First-principles data

PBE+D3 predicts that AlGa₂InO₆ (R3) has a mixing enthalpy with respect to R3 Ga₃AlO₆ and R3 In₃AlO₆ of 23.07 meV per atom.
PBE gives a Ru-for-Fe substitution in iron palladium (FePd) (R-3m) (1/16 substitution) (remark: doubtful) a net spin magnetic moment per cell of 49.92 Bohr magnetons.